DFT results

Crystal	Space group	Method	Remark	Energy ħω_pl of the lowest plasma resonance (highest-conductivity or mean polarisation) [eV]
Zr4GeC3	P63/mmc, No. 194	r2SCAN, for the best-conducting or the mean polarisation	above a zero of ε1 at 0.83 eV that is too damped to count	19.53
LiSr3Sn	Cmcm	r2SCAN+rVV10, for the best-conducting or the mean polarisation	above a zero of ε1 at 1.00 eV that is too damped to count	9.28
NdFe2Al	Pmma, No. 51	r2SCAN+rVV10, for the best-conducting or the mean polarisation	above a zero of ε1 at 0.60 eV that is too damped to count	13.88
HfTi2Sn	Cmcm	r2SCAN, for the best-conducting or the mean polarisation	above a zero of ε1 at 0.16 eV that is too damped to count	17.07